Computed values

compound  symmetry  theory  result  measured
NiMnI4  Imma  r2SCAN+U  density 5.19 g/cm³; E_hull (compound itself excluded from the hull) 16 meV atom⁻¹  -
orthorhombic AgNbMoO6  #62  r2SCAN+rVV10  compression modulus 53 GPa  -
monoclinic PbZrO4  #13  DFT-r2SCAN  G 61 GPa; elastic modulus (E) 161 GPa  -
monoclinic KFe3O6  #12  r2SCAN+rVV10  density 3.59 g/cm³; cohesive energy Ec 4.84 eV per atom  -
TmZn3  Pnma  DFT-r2SCAN  V/N 17 Å³/atom  -
trigonal KLaHf2S6  #162  DFT-HSE06  calculated minimum direct energy gap 3.15 eV  -
cubic TiF3  -  DFT-PBE  formation energy -3.3 eV per atom  TiF3 (R-3c): formation enthalpy -1435.5 kJ/mol (298.15 K)
tetragonal TaMo2Si6  #139  DFT-r2SCAN  G 177 GPa; elastic modulus (E) 415 GPa  -
monoclinic CrSi2O5(OH)  #5  r2SCAN+U  magnetic moment 0.0 Bohr magnetons per atom  -
trigonal Tl2BeF4  #164  DFT-HSE06  calculated minimum direct energy gap 5.20 eV  -
monoclinic NaCoVSiO6  #5  r2SCAN+U  V/N 12 Å³/atom  -
orthorhombic SrZn2OS2  #31  DFT-PBE  calculated energy gap 2.3 eV  -